Computed values

1. single Rh adatom at an A step (with a square microfacet) of Pd(111): PBEsol (remark: the adatom is metastable, as it's lower once it enters or rearranges the surface) nearest-neighbour distance to Pd at the foot of the step 2.51 angstrom, QTAIM charge at the foot of the step 0.11 e, absolute value of the Hirshfeld magnetic moment at the step's foot 0.84 μ_B